{"compound": "iron tellurate (Fe₂TeO₆)", "space_group": "No. 136", "method": "DFT (r2SCAN)", "formation energy per atom [eV/atom]": -1.4}
{"compound": "LiCu₂PS₄", "space_group": "No. 121", "method": "hybrid DFT (HSE06)", "formation energy per atom [eV/atom]": -0.6}
{"compound": "LiPd2GaO6", "space_group": "C2/c", "method": "DFT (r2SCAN)", "formation energy per atom [eV/atom]": -1.1}
{"compound": "Mn₄CoRhGe₄", "space_group": "No. 25", "method": "DFT (r2SCAN)", "formation energy per atom [eV/atom]": -0.2}
{"compound": "Li₂CoOS", "space_group": "No. 123", "method": "DFT (r2SCAN)", "formation energy per atom [eV/atom]": -1.3}
{"compound": "Cs3TlPoS", "space_group": "P-1", "method": "optB86b-vdW", "formation energy per atom [eV/atom]": -0.9}
{"compound": "Y13Co6", "space_group": "Im-3", "method": "DFT (r2SCAN)", "formation energy per atom [eV/atom]": 0.0}
{"compound": "O3-NaScO₂", "method": "DFT (PBE)", "formation energy per atom [eV/atom]": -2.8}
{"compound": "wolframite-type scandium tantalate", "method": "hybrid DFT (HSE06)", "formation energy per atom [eV/atom]": -3.3}
{"compound": "BaMgMn₄As₄", "space_group": "No. 119", "method": "DFT (r2SCAN)", "formation energy per atom [eV/atom]": -0.8}
{"compound": "V(OH)Br", "space_group": "No. 109", "method": "r2SCAN+U", "formation energy per atom [eV/atom]": -1.4}
{"compound": "Sc₂OS", "space_group": "No. 194", "method": "DFT (PBE)", "formation energy per atom [eV/atom]": -2.3}
{"compound": "LaBiOSe₂", "space_group": "No. 166", "method": "HSE06+D3", "formation energy per atom [eV/atom]": -1.9}
{"compound": "Th₃SiAs₂", "space_group": "No. 129", "method": "DFT (PBE)", "formation energy per atom [eV/atom]": -1.2}
{"compound": "Li₂GdPb₆", "space_group": "No. 216", "method": "DFT (r2SCAN)", "formation energy per atom [eV/atom]": -0.2}
{"compound": "NpTiO₅", "space_group": "No. 17", "method": "r2SCAN+rVV10", "formation energy per atom [eV/atom]": -3.0}